Calculated properties

With HSE06, we obtain for TlKCl$_4$ in I4$_1$/a an electron Fermi-surface complexity factor calculated with the HSE06 hybrid functional of 0.9, a smallest principal electron effective mass (HSE06) of 0.638 m₀, a HSE06 electron effective mass along the heaviest direction of 0.85 m₀, a smallest HSE06 direct gap between the first and second conduction bands near the band edge of 0.79 eV, an assured N$_v$*K* for electrons (HSE06) of 0.9 and an assured electron density-of-states effective mass (HSE06) of 0.66 m₀.